Simulation summary

## Ta4Mo5 (I4/mmm, No. 139)
MS0 results
remark: doubtful: it includes the strain energy of another functional's geometry
enthalpy of formation: -0.12 eV per atom

## HfTiZnN (Cmcm, No. 63)
PBEsol results
enthalpy of formation: -1.18 eV per atom

## ordered Hf0.5Zr0.5MoSi (Pmn2_1, No. 31)
AM05 results
remark: doubtful: it includes the strain energy of another functional's geometry
enthalpy of formation: -0.78 eV per atom

## Zn3S2Te (P3m1)
HSE06 results
enthalpy of formation: -0.76 eV per atom

## SnGeTe2 (R3m)
HSE06 results
remark: doubtful: it includes the strain energy of another functional's geometry
enthalpy of formation: -0.12 eV per atom

## Ca2ScIn3O8 (Cm, No. 8)
SevenNet-0 (machine-learned potential) results
enthalpy of formation: -2.36 eV per atom

## V8Cr (I4/mmm, No. 139)
SevenNet-l3i5 (machine-learned potential) results
enthalpy of formation: -0.04 eV per atom

## Hf2Ni2AlSb (I-42d, No. 122)
WC results
remark: doubtful: it includes the strain energy of another functional's geometry
enthalpy of formation: -0.67 eV per atom